Relaxed structures from a DFT study of Ni on Ga's site at the Ga core of the perfect 60° dislocation in GaAs (F-43m)

They can include metastable forms and reference structures, such as a clean host or a free molecule. Learned potentials proposed many of the starting structures, and made any amorphous part.

The defect in the dipole's cell (As288Ga287Ni, charge -1, net moment 2 μB), relaxed in r2SCAN:
576
Lattice="18.9511 -19.7375 -0.8986 22.6495 19.7375 0.508 0 0 16.0337" pbc="T T T"
As 24.848 -0.427 -0.226
As 23.02 -3.706 0.008
Ga 18.338 -2.88 -0.003
Ga 25.327 -2.865 0.013
Ga 23.181 -6.17 0.139
As 16.102 -3.755 0.086
As 20.638 -16.861 0.213
Ga 23.018 -16.027 0.208
As 23.186 -13.56 0.237
As 25.606 -10.275 0.229
Ga 20.924 -9.454 0.223
As 20.874 -6.993 0.162
As 27.957 -6.92 0.202
Ga 16.267 -6.196 0.224
As 30.33 -3.438 0.18
Ga 16.092 -16.046 0.278
As 16.266 -13.589 0.332
Ga 25.551 -12.766 0.251
Ga 18.57 -12.746 0.269
As 18.62 -10.289 0.269
Ga 27.952 -9.436 0.267
Ga 30.297 -5.983 0.264
Ga 14.066 -9.485 0.39
As 14.012 -7.061 0.392
Ga 11.645 -3.019 0.417
As 11.139 -0.643 0.385
As 11.784 -10.296 0.516
Ga 32.863 -2.704 0.473
Ga 9.475 -6.371 0.624
As 7.163 -7.053 0.728
As 9.471 -3.988 0.746
As 40.414 -0.435 0.668
As 33.371 -0.28 0.737
Ga 35.816 0.442 0.711
Ga 5.168 -2.858 0.878
As 36.429 2.86 0.858
Ga 34.439 7.033 0.971
As 5.706 -0.441 1.075
Ga 8.133 0.33 1.069
Ga 1.186 0.44 1.05
As 8.821 2.744 1.139
Ga 32.15 3.917 1.051
As 32.138 6.321 1.076
As 29.923 3.043 1.151
As 11.315 6.004 1.248
Ga 27.57 7.071 1.248
Ga 29.817 10.275 1.169
Ga 11.357 3.452 1.264
Ga 13.652 6.928 1.324
As 13.657 9.45 1.272
As 27.524 9.493 1.262
Ga 16.001 10.281 1.347
Ga 25.331 13.588 1.343
Ga 25.461 3.734 1.415
As 18.407 6.153 1.406
As 25.319 6.182 1.354
Ga 20.715 6.982 1.403
As 20.67 9.444 1.376
Ga 22.976 10.28 1.352
As 23.027 12.737 1.381
As 16.06 12.77 1.354
Ga 18.422 13.564 1.396
As 25.501 16.04 1.422
As 14.448 -0.543 1.544
As 16.255 2.836 1.46
As 23.22 2.859 1.504
Ga 18.558 3.687 1.49
As 18.614 16.026 1.459
Ga 20.988 16.865 1.467
As 21.371 -0.44 1.746
Ga 16.678 0.386 1.666
Ga 23.632 0.418 1.73
As 28.382 -0.321 1.77
As 19.522 -3.717 2.023
Ga 21.798 -2.882 1.982
As 26.609 -3.651 2.056
Ga 14.934 -2.93 2.072
Ga 28.947 -2.741 2.109
Ga 19.523 -16.027 2.225
Ga 22.034 -12.736 2.242
As 22.091 -10.27 2.229
Ga 24.421 -9.452 2.223
As 17.42 -7.017 2.228
As 24.39 -6.976 2.158
Ga 19.698 -6.173 2.158
Ga 26.717 -6.129 2.181
Ga 30.507 0.848 2.156
As 17.187 -16.886 2.263
As 19.705 -13.567 2.265
As 29.119 -10.314 2.291
Ga 17.478 -9.465 2.278
As 31.476 -6.876 2.301
Ga 15.166 -12.744 2.351
As 15.194 -10.305 2.378
Ga 12.87 -6.266 2.414
As 12.751 -3.852 2.401
Ga 10.639 -9.525 2.542
Ga 33.85 -6.092 2.45
As 34.001 -3.604 2.495
As 10.614 -7.125 2.6
Ga 36.438 -2.847 2.566
As 36.937 -0.419 2.687
Ga 39.322 0.419 2.676
Ga 6.075 -6.21 2.756
Ga 8.46 -3.096 2.793
Ni 32.707 0.632 2.762
As 6.158 -3.777 2.857
Ga 35.381 3.76 2.88
As 2.265 -0.415 3.047
As 33.13 2.931 3.007
As 35.525 6.191 2.953
As 9.048 -0.728 3.095
Ga 4.644 0.435 3.077
As 5.201 2.863 3.108
Ga 7.65 3.621 3.137
Ga 28.793 3.877 3.149
Ga 31.002 7.102 3.093
As 30.967 9.507 3.149
As 7.759 6.113 3.161
As 28.725 6.292 3.227
Ga 10.139 6.895 3.231
As 12.669 2.707 3.307
As 24.115 9.454 3.348
Ga 12.488 10.331 3.254
Ga 26.397 10.304 3.281
As 26.426 12.741 3.33
Ga 13.147 0.235 3.426
As 26.617 2.905 3.419
Ga 14.99 3.638 3.421
As 14.879 6.125 3.352
As 21.886 6.159 3.411
Ga 17.208 6.97 3.396
Ga 24.168 7.003 3.361
As 17.179 9.448 3.359
Ga 19.51 10.267 3.379
As 19.57 12.733 3.397
Ga 21.9 13.566 3.395
Ga 24.428 16.889 3.441
As 19.771 2.858 3.519
Ga 22.047 3.701 3.49
As 22.093 16.024 3.46
As 17.903 -0.445 3.718
Ga 20.165 0.41 3.709
Ga 27.084 0.483 3.687
As 24.848 -0.429 3.768
As 23.019 -3.707 4.017
Ga 18.338 -2.88 4.005
Ga 25.326 -2.867 4.014
Ga 23.182 -6.17 4.146
As 16.102 -3.754 4.094
As 20.639 -16.861 4.219
Ga 23.019 -16.027 4.216
As 23.187 -13.559 4.245
As 25.608 -10.273 4.237
Ga 20.926 -9.453 4.231
As 20.875 -6.992 4.17
As 27.962 -6.913 4.209
Ga 16.268 -6.195 4.232
As 30.344 -3.418 4.178
Ga 16.106 -16.038 4.28
As 16.272 -13.583 4.34
Ga 25.552 -12.764 4.259
Ga 18.574 -12.743 4.276
As 18.622 -10.286 4.277
Ga 27.954 -9.431 4.275
Ga 30.303 -5.967 4.272
Ga 14.068 -9.482 4.397
As 14.013 -7.059 4.4
Ga 11.645 -3.018 4.426
As 11.139 -0.643 4.393
As 11.785 -10.29 4.525
Ga 32.884 -2.642 4.485
Ga 9.475 -6.371 4.632
As 7.162 -7.053 4.736
As 40.414 -0.433 4.669
As 33.465 -0.21 4.749
Ga 35.878 0.45 4.713
As 9.471 -3.988 4.755
As 36.45 2.87 4.85
Ga 5.168 -2.858 4.886
Ga 32.16 3.949 4.994
Ga 34.44 7.041 4.973
As 5.707 -0.441 5.083
Ga 8.133 0.33 5.077
Ga 1.186 0.441 5.055
As 8.821 2.744 5.147
As 32.133 6.345 5.075
As 29.907 3.135 5.167
Ga 27.571 7.067 5.245
Ga 29.817 10.276 5.174
Ga 11.358 3.453 5.272
As 11.315 6.005 5.256
Ga 13.652 6.929 5.332
As 13.657 9.451 5.279
As 27.525 9.49 5.266
Ga 25.331 13.589 5.35
Ga 25.461 3.734 5.412
As 18.407 6.154 5.413
As 25.32 6.182 5.36
Ga 20.715 6.982 5.41
As 20.671 9.444 5.383
Ga 16.001 10.283 5.353
Ga 22.976 10.28 5.359
As 23.028 12.737 5.388
As 16.061 12.772 5.355
Ga 18.423 13.566 5.403
As 25.501 16.041 5.429
As 16.255 2.836 5.468
As 23.22 2.86 5.509
Ga 18.559 3.687 5.497
As 18.615 16.029 5.462
Ga 20.989 16.866 5.474
As 14.447 -0.543 5.553
Ga 16.678 0.387 5.674
Ga 23.638 0.42 5.729
As 21.376 -0.438 5.753
As 28.297 -0.352 5.759
As 19.523 -3.715 6.031
Ga 21.799 -2.88 5.99
Ga 30.32 0.898 5.979
As 26.609 -3.653 6.064
Ga 14.934 -2.929 6.08
Ga 28.955 -2.76 6.108
Ga 19.53 -16.025 6.233
Ga 22.037 -12.734 6.25
As 22.093 -10.268 6.237
Ga 24.423 -9.451 6.231
As 17.422 -7.013 6.237
As 24.391 -6.975 6.166
Ga 19.7 -6.17 6.166
Ga 26.718 -6.131 6.188
As 17.195 -16.883 6.269
As 19.707 -13.565 6.273
As 29.119 -10.313 6.298
Ga 17.482 -9.46 6.286
As 31.478 -6.876 6.306
Ga 15.177 -12.731 6.358
As 15.199 -10.295 6.387
Ga 12.871 -6.265 6.422
As 12.751 -3.851 6.409
Ga 33.854 -6.098 6.452
As 34.014 -3.61 6.491
Ga 10.639 -9.522 6.551
As 10.614 -7.123 6.609
Ga 36.45 -2.851 6.576
As 36.972 -0.425 6.695
Ga 39.348 0.42 6.689
Ga 6.075 -6.21 6.764
Ga 8.46 -3.096 6.801
Ga 32.587 0.734 6.819
As 6.158 -3.777 6.865
Ga 35.455 3.784 6.876
As 33.163 3.096 7.003
As 35.537 6.21 6.957
As 9.048 -0.728 7.104
As 2.266 -0.414 7.053
Ga 4.645 0.435 7.085
As 5.202 2.863 7.116
Ga 7.651 3.621 7.145
Ga 30.998 7.109 7.098
Ga 28.767 3.908 7.179
As 7.759 6.114 7.169
As 28.716 6.316 7.242
Ga 10.139 6.895 7.239
As 30.966 9.513 7.157
As 12.669 2.707 7.315
Ga 12.489 10.33 7.261
Ga 26.397 10.304 7.286
As 26.426 12.74 7.337
Ga 13.147 0.235 7.435
As 26.604 2.914 7.43
Ga 14.99 3.638 7.429
As 14.88 6.125 7.36
As 21.886 6.159 7.418
Ga 17.208 6.97 7.403
Ga 24.168 7.003 7.367
As 17.18 9.448 7.365
As 24.115 9.454 7.356
Ga 19.51 10.266 7.387
As 19.571 12.732 7.403
Ga 21.901 13.565 7.402
Ga 24.43 16.889 7.449
As 19.77 2.858 7.526
Ga 22.047 3.702 7.497
As 22.095 16.024 7.466
As 17.904 -0.444 7.725
Ga 20.166 0.411 7.715
Ga 27.068 0.497 7.711
As 24.84 -0.429 7.78
As 23.02 -3.706 8.025
Ga 18.339 -2.879 8.013
Ga 25.328 -2.866 8.023
As 16.102 -3.753 8.102
As 20.643 -16.86 8.229
Ga 23.022 -16.026 8.224
As 25.608 -10.273 8.245
Ga 20.927 -9.452 8.239
As 20.876 -6.991 8.179
As 27.961 -6.916 8.218
Ga 16.269 -6.194 8.241
Ga 23.183 -6.169 8.155
As 30.341 -3.429 8.192
Ga 16.119 -16.038 8.289
As 16.274 -13.582 8.348
As 23.188 -13.558 8.253
Ga 25.553 -12.764 8.267
Ga 18.577 -12.742 8.285
As 18.624 -10.285 8.285
Ga 27.954 -9.435 8.283
Ga 30.304 -5.982 8.281
Ga 14.069 -9.48 8.406
As 14.013 -7.057 8.409
Ga 11.645 -3.017 8.434
As 11.138 -0.642 8.402
As 11.786 -10.287 8.533
Ga 32.886 -2.731 8.5
Ga 9.475 -6.37 8.641
As 7.162 -7.051 8.745
As 40.43 -0.436 8.682
Ga 35.917 0.444 8.713
As 9.471 -3.987 8.763
As 33.509 -0.316 8.771
Ga 5.168 -2.859 8.895
As 36.459 2.869 8.862
Ga 32.139 3.978 9.036
Ga 34.444 7.043 8.982
As 5.705 -0.441 9.092
Ga 8.131 0.33 9.086
Ga 1.197 0.441 9.066
As 32.13 6.366 9.087
As 8.82 2.743 9.155
As 29.9 3.127 9.173
Ga 29.816 10.278 9.184
Ga 11.357 3.452 9.28
As 11.315 6.005 9.264
Ga 13.652 6.928 9.34
Ga 27.562 7.08 9.26
As 13.658 9.449 9.287
As 27.522 9.499 9.278
Ga 25.451 3.738 9.428
As 18.408 6.153 9.421
As 25.316 6.186 9.37
Ga 20.716 6.982 9.419
As 20.671 9.444 9.391
Ga 16.003 10.278 9.359
Ga 22.977 10.279 9.368
As 23.028 12.737 9.397
As 16.063 12.767 9.36
Ga 18.425 13.56 9.411
Ga 25.332 13.588 9.358
As 25.501 16.04 9.438
As 16.256 2.836 9.477
As 23.214 2.86 9.519
Ga 18.56 3.687 9.505
As 18.622 16.023 9.47
Ga 20.996 16.864 9.483
As 14.449 -0.542 9.561
Ga 16.679 0.387 9.682
Ga 23.629 0.42 9.741
As 21.37 -0.439 9.762
As 28.28 -0.354 9.78
As 19.522 -3.716 10.039
Ga 21.799 -2.881 9.999
As 26.609 -3.653 10.073
Ga 14.934 -2.929 10.089
Ga 28.957 -2.765 10.127
Ga 30.274 0.914 10.07
Ga 19.533 -16.024 10.242
As 22.093 -10.268 10.246
Ga 24.423 -9.451 10.239
As 17.422 -7.013 10.245
As 24.391 -6.975 10.175
Ga 19.7 -6.171 10.175
Ga 26.719 -6.132 10.198
As 17.199 -16.884 10.28
As 19.708 -13.565 10.282
Ga 22.037 -12.734 10.259
As 29.118 -10.316 10.307
Ga 17.483 -9.461 10.295
As 31.477 -6.884 10.317
Ga 15.179 -12.732 10.367
As 15.199 -10.296 10.395
Ga 12.871 -6.264 10.431
As 12.751 -3.851 10.418
Ga 33.857 -6.122 10.463
As 34.019 -3.641 10.51
Ga 10.64 -9.522 10.56
As 10.614 -7.122 10.618
Ga 36.455 -2.863 10.583
As 36.979 -0.433 10.704
Ga 39.354 0.419 10.695
Ga 6.075 -6.211 10.775
Ga 8.46 -3.096 10.81
Ga 32.572 0.732 10.796
As 6.158 -3.778 10.874
Ga 35.459 3.786 10.886
As 33.168 3.089 11.007
As 35.538 6.211 10.966
As 9.048 -0.728 11.113
As 2.265 -0.415 11.068
Ga 4.644 0.435 11.096
As 5.201 2.863 11.126
Ga 30.996 7.117 11.115
Ga 7.65 3.62 11.155
Ga 28.76 3.914 11.192
As 7.759 6.112 11.178
As 28.715 6.32 11.249
Ga 10.138 6.892 11.248
As 30.965 9.519 11.169
As 12.669 2.706 11.323
Ga 12.488 10.324 11.27
Ga 26.396 10.306 11.3
As 26.425 12.742 11.348
Ga 13.147 0.235 11.443
As 26.599 2.914 11.441
Ga 14.99 3.638 11.437
As 14.88 6.124 11.368
As 21.886 6.159 11.429
Ga 17.209 6.969 11.411
Ga 24.167 7.003 11.381
As 17.18 9.446 11.373
As 24.115 9.454 11.366
Ga 19.51 10.265 11.396
As 19.571 12.731 11.414
Ga 21.901 13.565 11.412
As 19.77 2.859 11.536
Ga 22.046 3.702 11.51
As 22.095 16.023 11.478
Ga 24.43 16.889 11.459
As 17.904 -0.444 11.735
Ga 20.167 0.411 11.728
Ga 27.05 0.497 11.736
As 24.827 -0.432 11.791
As 23.019 -3.707 12.034
Ga 18.339 -2.879 12.022
Ga 25.326 -2.869 12.035
As 16.102 -3.754 12.111
As 20.638 -16.861 12.241
Ga 23.019 -16.027 12.235
Ga 20.926 -9.453 12.248
As 20.875 -6.992 12.187
As 27.959 -6.918 12.227
Ga 16.268 -6.195 12.249
Ga 23.182 -6.171 12.164
As 30.34 -3.433 12.204
Ga 16.117 -16.04 12.298
As 23.187 -13.559 12.263
Ga 25.551 -12.766 12.276
Ga 18.576 -12.743 12.294
As 18.623 -10.286 12.294
As 25.606 -10.274 12.254
Ga 27.953 -9.437 12.292
Ga 30.302 -5.987 12.291
As 16.273 -13.584 12.356
Ga 14.068 -9.482 12.415
As 14.013 -7.059 12.417
Ga 11.645 -3.018 12.443
As 11.139 -0.642 12.41
As 11.785 -10.29 12.541
Ga 32.886 -2.742 12.507
Ga 9.475 -6.371 12.65
As 40.415 -0.435 12.699
As 33.515 -0.327 12.731
Ga 35.917 0.439 12.718
As 7.163 -7.053 12.756
As 9.471 -3.988 12.772
Ga 5.168 -2.858 12.904
As 36.458 2.866 12.869
Ga 32.136 3.967 13.047
Ga 34.443 7.039 12.994
As 5.707 -0.441 13.101
Ga 8.133 0.33 13.094
Ga 1.188 0.44 13.079
As 32.13 6.357 13.095
As 8.821 2.743 13.164
As 29.894 3.126 13.178
Ga 29.817 10.275 13.199
Ga 11.357 3.452 13.289
As 11.315 6.003 13.273
Ga 13.652 6.926 13.349
Ga 27.567 7.073 13.277
As 13.657 9.447 13.296
As 27.523 9.494 13.289
Ga 25.458 3.736 13.448
As 18.407 6.154 13.431
As 25.318 6.183 13.382
Ga 20.715 6.982 13.428
As 20.67 9.444 13.401
Ga 16.004 10.273 13.37
Ga 22.976 10.28 13.378
As 23.027 12.737 13.407
As 16.064 12.759 13.375
Ga 18.424 13.56 13.421
Ga 25.331 13.588 13.368
As 25.501 16.041 13.448
As 16.255 2.836 13.486
As 23.218 2.859 13.531
Ga 18.558 3.687 13.515
As 18.618 16.023 13.486
Ga 20.992 16.865 13.493
As 14.448 -0.543 13.569
Ga 16.678 0.386 13.691
As 21.374 -0.439 13.774
As 28.272 -0.358 13.791
Ga 23.635 0.42 13.761
As 19.522 -3.716 14.048
Ga 21.799 -2.881 14.009
As 26.606 -3.655 14.083
Ga 14.934 -2.93 14.097
Ga 28.954 -2.767 14.14
Ga 30.27 0.905 14.058
Ga 24.421 -9.453 14.248
As 24.389 -6.977 14.184
Ga 19.699 -6.171 14.184
Ga 26.716 -6.133 14.207
As 17.185 -16.886 14.295
Ga 19.523 -16.027 14.253
As 19.704 -13.567 14.291
Ga 22.034 -12.736 14.268
As 22.091 -10.27 14.254
As 29.118 -10.317 14.316
Ga 17.481 -9.462 14.303
As 17.421 -7.015 14.254
As 31.475 -6.885 14.327
Ga 15.174 -12.735 14.376
As 15.198 -10.298 14.403
Ga 12.871 -6.266 14.44
As 12.751 -3.852 14.426
Ga 33.854 -6.117 14.473
As 34.01 -3.638 14.524
Ga 10.639 -9.525 14.57
As 10.614 -7.125 14.626
Ga 36.441 -2.856 14.594
As 36.935 -0.425 14.735
Ga 39.325 0.419 14.713
Ga 6.074 -6.209 14.783
Ga 8.46 -3.096 14.819
Ga 32.573 0.713 14.754
As 6.158 -3.777 14.883
Ga 35.451 3.777 14.897
As 33.165 3.071 15.013
As 35.536 6.204 14.975
As 9.048 -0.728 15.121
As 2.265 -0.415 15.075
Ga 4.644 0.435 15.103
As 5.201 2.863 15.134
Ga 31.003 7.098 15.134
Ga 7.65 3.62 15.163
Ga 28.786 3.895 15.228
As 7.758 6.112 15.186
As 30.968 9.505 15.18
As 12.669 2.706 15.332
As 28.721 6.306 15.262
Ga 10.138 6.892 15.257
Ga 12.487 10.324 15.279
Ga 26.396 10.304 15.308
Ga 14.99 3.638 15.446
As 14.879 6.125 15.378
As 21.886 6.159 15.438
Ga 17.208 6.969 15.422
Ga 24.167 7.003 15.39
As 17.179 9.447 15.386
As 24.114 9.454 15.374
Ga 19.509 10.266 15.405
As 19.57 12.731 15.424
As 26.426 12.741 15.356
Ga 21.9 13.565 15.421
Ga 13.147 0.235 15.452
As 19.77 2.858 15.545
As 26.614 2.906 15.453
Ga 22.047 3.701 15.519
As 22.094 16.023 15.487
Ga 24.429 16.889 15.467
As 17.903 -0.445 15.743
Ga 20.164 0.41 15.736
Ga 27.086 0.488 15.778
